Computed values

When the reaction O-H* + Hf(NMe2)4 → O-Hf(NMe2)3* + HNMe2 (Hf(NMe2)4 = tetrakis(dimethylamido)hafnium) at a full inhibitor layer of FC6H4NH2 (bound by FC6H4NH2 + OH* → C6H5NF* + H2O; 3.3 per nm²) on amorphous HfO$_{2}$ with 6.7 OH/nm² (supercell area of 1.19 nm²) is calculated with ωB97M-V//r²SCAN+rVV10 (remark: not checked against measurements; a surface atom is drawn up, over an unknown barrier; one patch of a glass that a learned potential made; the inhibitors move aside, over an unknown barrier), the reaction energy with the products still adsorbed, referenced to the separated reactants is -0.98 eV and the reaction energy from the separated reactants to the separated products is -0.68 eV.